DFT results

Crystal	Case	Method	Remark	Result
clean Mo(110) surface	C atom (bonded to 2 H, C and Zn, and to Mo of the surface) of intact adsorbed ZnEt2, coverage 0.89 per nm²	r2SCAN ΔSCF on r2SCAN+rVV10 geometries	its lab check passed, but had no case like this; at best metastable, as a reacted form is lower	Fermi-referenced C 1s XPS binding energy calibrated to a single measured peak 283.78 eV
amorphous SiO2 with 4.1 OH groups/nm²	C atom (in C7H9O2Si; bonded to 2 C and Si) of the adsorbed product of the step O-SiPh(OMe)2* + H2O → O-SiPh(OH)(OMe)* + MeOH (earlier: SiPh(OMe)3 binds at O-H and loses OMe as MeOH), coverage 0.69 per nm²	r2SCAN ΔSCF on r2SCAN+rVV10 geometries	its lab check passed, but had no case like this; one small patch, and a learned potential made the glass; the surface is metastable, as it has a lower form; the product may have lower forms	carbon 1s ionisation energy referred to the adsorbate-free surface's vacuum level after calibration against a single measured line 289.59 eV
bare CoSi2(111) slab whose topmost trilayer is Si–Co–Si	C atom (bonded to 3 H and C; one of 4 alike) of intact adsorbed Si(OEt)4, coverage 0.91 per nm²	PBEsol ΔSCF on r2SCAN+rVV10 geometries	its lab check passed, but had no case like this; the hole is probably overscreened in this small cell	Fermi-referenced C 1s XPS binding energy calibrated to a single measured peak 285.11 eV
bare RuAl(110)	C atom (bonded to H and 2 C; one of 4 alike) of intact adsorbed MgCp2, coverage 1.00 per nm²	PBEsol ΔSCF on r2SCAN+rVV10 geometries	its lab check passed, but had no case like this; partly dissociated, with a bond stretched by over 18%; at best metastable, as a reacted form is lower	Fermi-referenced C 1s XPS binding energy calibrated to a single measured peak 283.98 eV
bare W(110)	C atom (in C2H6N; bonded to 3 H and N; one of 2 alike) of the adsorbed product of the step Hf(NMe2)4 → Hf(NMe2)3* + NMe2*, coverage 0.88 per nm²	PBEsol ΔSCF on r2SCAN+rVV10 geometries	its lab check passed, but had no case like this; the product may have lower forms	Fermi-referenced C 1s XPS binding energy calibrated to a single measured peak 285.29 eV
InGaZnO4 (amorphous, bare surface)	C atom (in C4H10Ga; bonded to 2 H, C and Ga; C-C 1.53 Å, C-Ga 1.99 Å) of reacted GaEt3 (split into C4H10Ga (on O) and C2H5 (on Ga)), coverage 0.86 per nm²	r2SCAN ΔSCF on r2SCAN+rVV10 geometries	its lab check passed, but had no case like this; one small patch, and a learned potential made the glass; other products may be lower	carbon 1s ionisation energy referred to the adsorbate-free surface's vacuum level after calibration against a single measured line 289.31 eV
Si(100)-p(2×2) (clean, buckled dimers)	C atom (in C4H10N; bonded to 2 H, N and C; one of 2 alike) of reacted SiH3(NEt2) (split into SiH3 (on Si) and C4H10N (on Si)), coverage 0.85 per nm²	r2SCAN ΔSCF on r2SCAN+rVV10 geometries	its lab check passed, but had no case like this; other products may be lower	carbon 1s ionisation energy referred to the adsorbate-free surface's vacuum level after calibration against a single measured line 290.56 eV
amorphous Al2O3 with 7.2 OH groups/nm²	C atom (bonded to 2 H, C and N; one of 2 alike) of intact adsorbed trimethyl(pyrrolidino)silane, coverage 0.90 per nm²	HSE06 ΔSCF on r2SCAN+rVV10 geometries	its lab check passed, but had no case like this; one small patch, and a learned potential made the glass; the surface is metastable, as it has a lower form; a bond of the surface opens	carbon 1s ionisation energy referred to the adsorbate-free surface's vacuum level after calibration against a single measured line 291.19 eV
gaseous chloromethane (CH3Cl)	C atom (bonded to 3 H and Cl), isolated molecule	r2SCAN ΔSCF on r2SCAN+rVV10 geometries	-	C 1s core-electron binding energy (CEBE) relative to vacuum after calibration to a single measured line 292.55 eV; C 1s CLS relative to C coordinated to 4 H in an isolated CH4 molecule 1.71 eV; ΔBE_initial(C 1s) vs. C bonded to 4 H in CH4(g) 2.14 eV; core-hole screening part of the C 1s CLS relative to C coordinated to 4 H in an isolated CH4 molecule -0.43 eV
clean Ru(0001) surface	C atom (bonded to 2 H, N and C; one of 2 alike) of intact adsorbed trimethyl(pyrrolidino)silane, coverage 0.99 per nm²	RPBE ΔSCF on r2SCAN+rVV10 geometries	its lab check passed, but had no case like this	Fermi-referenced C 1s XPS binding energy calibrated to a single measured peak 285.53 eV
gaseous triethylgallium (GaEt3)	C atom (bonded to 2 H, C and Ga; one of 3 alike), isolated molecule	HSE06 ΔSCF on r2SCAN+rVV10 geometries	its lab check passed, but lacked some of these elements	C 1s core-electron binding energy (CEBE) relative to vacuum after calibration to a single measured line 289.51 eV; C 1s CLS relative to C coordinated to 4 H in an isolated CH4 molecule -1.33 eV
bare NiSi(010), in the setting Pnma, whose b is the shortest axis	C atom (bonded to H and 2 C, and to Si of the surface) of intact adsorbed pyridine, coverage 0.89 per nm²	RPBE ΔSCF on r2SCAN+rVV10 geometries	its lab check passed, but had no case like this; the thin slab distorts; the surface is metastable, as it has a lower form	Fermi-referenced C 1s XPS binding energy calibrated to a single measured peak 284.76 eV
gaseous methoxo(methyl)bis(methylcyclopentadienyl)zirconium (Zr(MeCp)2Me(OMe))	C atom (bonded to H, 2 C and Zr; C-C 1.42 Å, C-Zr 2.52 Å; one of 4 alike), isolated molecule	PBEsol ΔSCF on r2SCAN+rVV10 geometries	its lab check passed, but lacked some of these elements	C 1s core-electron binding energy (CEBE) relative to vacuum after calibration to a single measured line 289.82 eV; C 1s CLS relative to C coordinated to 4 H in an isolated CH4 molecule -1.02 eV
bare TiN(100)	C atom (bonded to O and 2 C) of intact adsorbed acetylacetone (enol), coverage 0.86 per nm²	PBEsol ΔSCF on r2SCAN+rVV10 geometries	its lab check passed, but had no case like this	Fermi-referenced C 1s XPS binding energy calibrated to a single measured peak 285.99 eV
clean Al(111) surface	C atom (bonded to 2 H, C and S) of intact adsorbed EtSH, coverage 0.91 per nm²	RPBE ΔSCF on r2SCAN+rVV10 geometries	its lab check passed, but had no case like this	Fermi-referenced C 1s XPS binding energy calibrated to a single measured peak 285.81 eV
clean Cu(111) surface	C atom (bonded to 3 H and N; one of 6 alike) of intact adsorbed SiH(NMe2)3, coverage 1.14 per nm²	RPBE ΔSCF on r2SCAN+rVV10 geometries	its lab check passed, but had no case like this	Fermi-referenced C 1s XPS binding energy calibrated to a single measured peak 285.61 eV